When the Fe-Co-Ga compound Fe2Co3Ga (space group No. 12) is calculated with r2SCAN meta-GGA (remark: doubtful: the cell and its end members may not have kept one structure), the energy of mixing ΔE_mix (reference states: Co5Ga and Fe5Ga, both in space group C2/m) is -92.46 meV atom⁻¹.